- TaN (space group No. 187), Co impurity, element-rich limits at μi = μi(pure element) or where a vacancy formation energy reaches zero, other compounds neglected: optB86b-vdW on r2SCAN geometries (remark: the same calculation in r2SCAN missed its lab check) equilibrium activation energy Q for diffusion via Ta vacancies in the Ta-rich limit, measured from its lowest-energy site 6.17 eV, equilibrium activation energy for diffusion by the Ta vacancy mechanism, relative to its most stable site (N-rich limit) 3.50 eV
- TaSi2 (space group No. 180), Mo impurity, element-rich limits at μi = μi(pure element) or where a vacancy formation energy reaches zero, other compounds neglected: RPBE on r2SCAN geometries (remark: the same calculation in r2SCAN missed its lab check; this route is in doubt) equilibrium activation energy Q for diffusion via Ta vacancies in the Ta-rich limit, measured from its lowest-energy site 8.29 eV, equilibrium activation energy for diffusion by the Ta vacancy mechanism, relative to its most stable site (Si-rich limit) 6.95 eV
- Ta2N (space group No. 162), Co impurity, element-rich limits at μi = μi(pure element) or where a vacancy formation energy reaches zero, other compounds neglected: PBEsol on r2SCAN geometries (remark: the same calculation in r2SCAN missed its lab check; this route is in doubt) equilibrium activation energy Q for diffusion via Ta vacancies in the Ta-rich limit, measured from its lowest-energy site 5.48 eV, equilibrium activation energy for diffusion by the Ta vacancy mechanism, relative to its most stable site (N-rich limit) 3.90 eV
- Ta4N3 (space group No. 139), Al impurity, chemically ordered phase, element-rich limits from the elemental references or spontaneous vacancies, no competing phases considered: RPBE on r2SCAN geometries (remark: the same calculation in r2SCAN missed its lab check) equilibrium activation energy Q for diffusion via Ta vacancies in the Ta-rich limit, measured from its lowest-energy site 3.71 eV, equilibrium activation energy for diffusion by the Ta vacancy mechanism, relative to its most stable site (N-rich limit) 3.62 eV
- TaC (space group No. 225), Ti impurity, element-rich limits at μi = μi(pure element) or where a vacancy formation energy reaches zero, other compounds neglected: RPBE on r2SCAN geometries (remark: the same calculation in r2SCAN missed its lab check) equilibrium activation energy Q for diffusion via Ta vacancies in the Ta-rich limit, measured from its lowest-energy site 7.79 eV, equilibrium activation energy for diffusion by the Ta vacancy mechanism, relative to its most stable site (C-rich limit) 7.37 eV